First-principles data

Q: What does rev-vdW-DF2 give for the band of the rock of CH3 bonded to C (mixed with the rock of CH2 bonded to C and N; the lower in wavenumber of 2 such; 2 modes per cell) at the reacting site after the step N-H* + Hf(NEtMe)4 → N-Hf(NEtMe)3* + HNEtMe on (0001) surface of β-Si$_{3}$N$_{4}$ bearing 6.0 NH$_{2}$ and 6.0 NH per square nanometer (simulation cell of 1.5 nm²) (remark: not checked against measurements; the product may have lower forms)?
A: The out-of-plane IR intensity per cell is 26 km/mol.

Q: What does r2SCAN+rVV10 give for the band of the Si-O stretch of OH bonded to Si (mixed with the motion of the slab's own bonds; bend of OH bonded to Si; the higher in wavenumber of 2 such; 2 modes per cell) at the reacting site before the step O-MoCl4* + BEt3 → O-MoEtCl3* + BEt2Cl (earlier: MoCl5 binds at O-H and loses Cl as HCl) on OH-terminated α-cristobalite SiO$_{2}$(101) with 4.9 single Si-OH groups per nm² (simulation cell of 1.6 nm²) (remark: not checked against measurements)?
A: The out-of-plane IR intensity per cell is 280 km/mol.

Q: What does PBEsol give for the band of the Al-N stretch of NH3 bonded to Al (mixed with the motion of the slab's own bonds; wag of NH2 bonded to Al; 5 modes per cell) on (3 NH$_{2}$ + NH$_{3}$)/AlN(0001) with one adsorbate atop every surface Al (simulation cell of 1.0 nm²) (remark: not checked against measurements; the slab has an unscreened polarization field)?
A: The out-of-plane IR intensity per cell is 6.2 km/mol.

Task: estimate the PBEsol result for the band of the antisymmetric stretch of H bonded to Ge and Si (one mode per cell) at the reacting site after the step Ge2H6(g) → Ge2H5* + H* (at neighbouring atoms of two dimers in one row (bare Si and bare Ge)) on bare Si(001) slab with the (2×1) reconstruction (simulation cell of 2.4 nm²) (remark: not checked against measurements; the product may have lower forms).
Answer: out-of-plane IR intensity per cell 150 km/mol

Q: What does r2SCAN+rVV10 give for the band of the Ru-C stretch of CH bonded to two C and Ru (one mode per cell) at the reacting site after the step RuCp2 → C10H9Ru* + H* (RuCp2 dissociates at a C-H bond of a ring) on Ru(0001) (clean) (simulation cell of 1.0 nm²) (remark: not checked against measurements; the product may have lower forms)?
A: The out-of-plane IR intensity per cell is 0.1 km/mol.

Task: estimate the PBEsol result for the band of the bend of OH bonded to Ga and In (mixed with the bend of NH bonded to C and Si; the lower in wavenumber of 2 such; one mode per cell) at the reacting site before the step O-SiH2(NHtBu)* + H2O → O-SiH2(OH)* + tBuNH2 (earlier: SiH2(NHtBu)2 binds at O-H and loses NHtBu as tBuNH2) on a-InGaZnO$_{4}$ (6.9 OH/nm²) (simulation cell of 1.2 nm²) (remark: not checked against measurements; one small patch, and a learned potential made the glass; rough, from few k-points).
Answer: in-plane IR intensity per cell (x + y) 100 km/mol

Task: estimate the PBEsol result for the band of the O-H stretch of OH bonded to two Hf and Mo (one mode per cell) at the reacting site before the step O-H* + O-MoO2Cl* → (O)2MoO2* + HCl (earlier: MoO2Cl2 binds at O-H and loses Cl as HCl) on hydroxylated monoclinic HfO2(001), with 7.6 bridging OH per nm² (1.1 nm² cell) (remark: not checked against measurements).
Answer: out-of-plane IR intensity per cell 5.7 km/mol

Task: estimate the rev-vdW-DF2 result for the band of the Al-O stretch of OH bonded to Al (mixed with the motion of the slab's own bonds; the higher in wavenumber of 2 such; one mode per cell) at the reacting site before the step O-H* + HfCl4 → O-HfCl3* + HCl on a-Al$_{2}$O$_{3}$ (7.2 OH/nm²) (simulation cell of 1.1 nm²) (remark: not checked against measurements; one small patch, and a learned potential made the glass; other bonds also changed, which the equation doesn't show).
Answer: out-of-plane IR intensity per cell 44 km/mol

Q: What does PBEsol give for the band of the skeletal bend at CH bonded to two C and three Mo (the 2nd highest in wavenumber of 5 such; 2 modes per cell) at the reacting site after the step Pt(MeCp)Me3 → Pt(MeCp)Me2* + Me* on bare Mo(110) (1.1 nm² cell) (remark: not checked against measurements; other bonds also changed, which the equation doesn't show; the product may have lower forms)?
A: The out-of-plane IR intensity per cell is 2.0 km/mol.

Task: estimate the rev-vdW-DF2 result for the band of the rock of CH3 bonded to Si (mixed with the antisymmetric Si-C stretch of CH3 bonded to Si; the lower in wavenumber of 2 such; 3 modes per cell) at the reacting site after the step SiMe3(NMe2) → SiMe3* + NMe2* on Rh(111) (clean) (simulation cell of 1.0 nm²) (remark: not checked against measurements; the product may have lower forms).
Answer: out-of-plane IR intensity per cell 0.7 km/mol